Computed values

DFT (PBEsol) run on ordered InSb0.6As0.4 (space group I-4m2, tetragonal) finished: cell volume per atom = 33 Å³ per atom